Calculated properties

Calculations on SrPdIn2Ga2 (Cmc21) with PET-OMat-S (machine-learned potential) yield a volume per atom of 23.1 Å3/atom.

Calculations on a neutral Ge monovacancy (site 8 of 15) in ordered Ge₀.₉₃₇₅Si₀.₀₆₂₅ (P1) (germanium-rich, 32 atoms/cell) with optB86b-vdW (remark: doubtful: it includes the strain energy of another functional's geometry) yield an energy of formation of 1.76 eV.

Calculations on a Pt dopant on a Si site (site 1 of 2) in O₂Si (P2₁2₁2₁) (12.5% Pt doping) with r²SCAN yield a net spin magnetization integrated over the cell of 2 μ_B and a highest spin moment of any atom of 0.799 μ_B.

With optB88-vdW, we obtain for the (11-20) face of AsGaInSb (P3m1) (4.3-Å-thick slab) an E_vac − E_CBM of 3.69 eV.

With LDA, we obtain for a neutral Ir monovacancy in iridium oxide (IrO₂) (P4₂/mnm) (24-site supercell) a density of states N(E) averaged over approximately EF ± 0.4 eV of 0.554 states/eV per atom.

With r²SCAN, we obtain for the Ag-Sn compound Ag₃Sn (I4/mmm) a lattice parameter a of 4.238 Å, a c lattice constant of 8.404 Å, a D_calc of 9.731 g/cm³, an average nearest-neighbour interatomic distance of 2.984 Å and a min. internuclear distance of 2.984 Å. Experimentally, Ag3Sn (Cu3Ti type (oP8), Pmmn) has a density of 9.93 g/cm³.

Calculations on the (101) surface of Mn2Co4Ga2C (I4/mmm) (8.4 Å film) with PBEsol yield a density of states N(E) averaged over approximately EF ± 0.2 eV of 0.905 states/eV per atom and a highest spin moment of any atom of 2.756 μ_B.

With LDA, we obtain for a (010) film of LuYO4 (about 7 Å thick (on the ordered crystal's own axes)) an E_vac − E_CBM of 1.91 eV.

Calculations on a Zn dopant on a Be site in bromellite (BeO) (sublattice concentration 1/36) with PET-OMAD-S (machine-learned potential) yield a ΔE_sub of 3.73 eV.

Calculations on a neutral Zn monovacancy (6-fold site) in zinc titanium oxide (Zn₂TiO₄) (Imma) (28-site supercell) with r²SCAN yield a theoretical largest energy gap near the Fermi level of 2.393 eV and a theoretical highest occupied to lowest unoccupied eigenvalue gap of 0.000 eV. In experiments on undoped Zn2TiO4 (cubic inverse spinel, Fd-3m), the optical gap is 3.56 eV (direct Tauc plot, phase assigned within multiphase powder, diffuse reflectance Tauc plot).

Calculations on a Cu dopant on a Pt site (site 1 of 4) in titanium platinum germanide (Ti₂Pt₉Ge) (P4/mmm) (sublattice concentration 1/18) with PBEsol yield a density of states N(E) averaged over approximately EF ± 0.4 eV of 0.582 states/eV per atom.

Calculations on a neutral H monovacancy (site 1 of 2) in α-B₂CaH₈ (Fddd) (44-site supercell) with DD-PBE0 (remark: doubtful) yield a theoretical largest energy gap near the Fermi level of 4.169 eV.

Calculations on a neutral Al-on-Mg antisite (14-fold site) in CaMg8Al4 (C2/m) (26-atom cell) with r²SCAN yield a density of states N(E) averaged over approximately EF ± 0.4 eV of 0.373 states/eV per atom.

With rSCAN, we obtain for an I dopant on a Cl site in a sheet of ClOSc (sublattice concentration 1/8) (remark: doubtful) an E_vac − E_CBM of 3.87 eV.

With PBEsol, we obtain for Sn2BiSbTe5 (Cm) a volume per atom of 33.0 Å3/atom.

Calculations on an In dopant on a Si site in Cu₂MgSe₄Si (Pmn2₁) (sublattice concentration 1/4) with r²SCAN yield a theoretical largest energy gap near the Fermi level of 1.275 eV and a theoretical highest occupied to lowest unoccupied eigenvalue gap of 0.000 eV.